Simulation summary

LiInSn₂O₆ (space group No. 146) was studied in DFT-r2SCAN (remark: doubtful), where its harmonic average of the effective mass of holes over crystal directions equals 1.916 m_0.